According to r2SCAN, manganese cobalt gallium nitride (MnCo₂GaN) in P4/mmm has a quadrupole coupling size (Co) of 51.5 MHz, a highest NQR line (Co) of 10.7 MHz, a field gradient Vzz (Ga) of 1.10 ×10²¹ V/m², a field gradient's asymmetry (Ga) of 0.00, a quadrupole coupling size (Ga) of 4.55 MHz and a highest NQR line (Ga) of 2.27 MHz.

According to r2SCAN, Sc₄Ni₂Cu₃ intermetallic in P3̄m1 has a nearest neighbours (Cu–Cu) of 2.52 Å, a nearest neighbours (Ni–Cu) of 2.59 Å, a nearest neighbours (Sc–Ni) of 2.61 Å and a nearest neighbours (Sc–Cu) of 2.71 Å.

According to r2SCAN, titanium nickel carbide (Ti₂NiC) in Cmcm has a plasma frequency of 4.17 eV, a rms Fermi velocity of 4.39 ×10⁵ m/s, a resistivity times mean free path of 13.4 ×10⁻¹⁶ Ω m², a lowest plasma frequency of 1.74 eV, a highest plasma frequency of 5.20 eV and a resistivity times mean free path along best axis of 8.66 ×10⁻¹⁶ Ω m².

According to r2SCAN+U, Ba4Sn3VO12 in I4/mmm has a formation energy of -2.62 eV/atom.

At the r2SCAN+U level, FeW3(PO4)6 in P1 shows an elastic constant (C11) of 126 GPa, an elastic constant (C12) of 22.4 GPa, an elastic constant (C13) of 49.0 GPa, an elastic constant (C22) of 120 GPa, an elastic constant (C23) of 47.3 GPa and an elastic constant (C33) of 70.9 GPa.

At the r2SCAN level, barium palladium gold germanide (Ba₂PdAu₄Ge₃) in P4̄m2 shows a resistivity times mean free path along worst axis of 51.2 ×10⁻¹⁶ Ω m².

At the r2SCAN+rVV10 level, FrYZnPo3 in Cmcm shows a quadrupole coupling size (Zn) of 6.70 MHz and a highest NQR line (Zn) of 1.88 MHz.

At the r2SCAN level, Ba₂PdGa₁₀ intermetallic in I4/mmm shows a width of hyperbolic range of 0.00 eV and a mean interband ε2 from 800 to 2500 nm of 40.